First-principles data

At the GGA-PBE level, a neutral vacant C site (Vac_{C}) in zincblende TiC in F-43m (32-atom supercell, Ti-rich conditions) (remark: doubtful: it includes the strain energy of another functional's geometry) shows a formation enthalpy of 0.11 eV.

At the MACE-MPA-0+D3(BJ) (machine-learned potential) level, a neutral vacant In site (Vac_{In}) in β-InSe (32-atom supercell, Se-rich conditions) shows a formation enthalpy of 1.17 eV.

According to r²SCAN, a neutral vacant Cs site (Vac_{Cs}) (site 2 of 2) in Rb2Cs2Cl3Br in Pmm2 (+0.8% equibiaxial strain parallel to (100) ({110} of the underlying tetragonal lattice), 32-atom simulation cell, pure elements as reservoirs) (remark: doubtful: it includes the strain energy of another functional's geometry) has a formation enthalpy of 4.99 eV.

According to DFT-LDA, a neutral vacant Mo site (Vac_{Mo}) (site 3 of 5) in ordered W0.125Mo0.875N in Cm (vs. pure elements, 32 atoms/cell) (remark: doubtful: it includes the strain energy of another functional's geometry) has a formation enthalpy of 1.93 eV.

At the GGA-PBE level, a neutral vacant N site (Vac_{N}) (site 3 of 4) in AlTi3N4 in P3m1 (vs. pure elements, 32 atoms/cell) (remark: doubtful: it includes the strain energy of another functional's geometry) shows a formation enthalpy of 4.02 eV.

At the GGA-PBEsol level, a neutral Si-on-Ru antisite (site 1 of 4) in RuNiSi in Pm (24-atom cell, from the pure elements) shows a formation enthalpy of 0.22 eV.

At the SevenNet-0 (machine-learned potential) level, a neutral vacant S site (Vac_{S}) in ordered Li2Se0.25S0.75 in Pm-3m (vs. pure elements, 48 atoms/cell) shows a formation enthalpy of 3.74 eV.

According to GGA-PBE, a neutral Mg-on-Zr antisite defect (Mg_{Zr}) in TiZrMg2S6 in R3 (vs. pure elements, 40 atoms/cell) has a formation enthalpy of 3.81 eV.

According to GGA-PBE, a neutral Mn-on-Ti antisite defect (Mn_{Ti}) in MnTi3O8 in P63mc (vs. pure elements, 24 atoms/cell) has a formation enthalpy of 4.15 eV.

According to PET-OMat-S (machine-learned potential), a neutral S-on-Hg antisite defect (S_{Hg}) in HgCd2S3 in I-4m2 (in-plane strain: +1% biaxial, plane: (001), cell size: 30 atoms, μi = μi(pure element)) has a formation enthalpy of 2.18 eV.

At the GGA-PBEsol level, a neutral C-on-N antisite defect (C_{N}) in Hf3CN2 in P-3m1 (+0.8% equibiaxial strain in (0001) ∥ cubic {111}, supercell size: 24 atoms, pure elemental reservoirs) (remark: doubtful: it includes the strain energy of another functional's geometry) shows a formation enthalpy of 1.55 eV.

At the GGA-PBEsol level, a neutral vacant Cu site (Vac_{Cu}) in AlGaCu2O4 in C2/m (in-plane strain: +2.4% biaxial, plane: (10-10), cell size: 32 atoms, μi = μi(pure element)) shows a formation enthalpy of 1.18 eV.

At the GGA-PBEsol level, a neutral La-on-Ti antisite defect (La_{Ti}) in TiLaGe2 in Cmcm (vs. pure elements, 32 atoms/cell) shows a formation enthalpy of 1.62 eV.

According to TPSS, a neutral vacant Sb site (Vac_{Sb}) in Al3PAsSb in P3m1 (vs. pure elements, 24 atoms/cell) (remark: doubtful: it includes the strain energy of another functional's geometry) has a formation enthalpy of 2.69 eV.

At the PET-OMat-S (machine-learned potential) level, a neutral vacant K site (Vac_{K}) (site 1 of 3) in K6Si2O7 in P21/c (vs. pure elements, 30 atoms/cell) shows a formation enthalpy of 2.69 eV.

At the MACE-MPA-0 (machine-learned potential) level, a neutral vacant Te site (Vac_{Te}) in Zn3SeTe2 in I-4m2 (vs. pure elements, 30 atoms/cell) shows a formation enthalpy of 2.96 eV.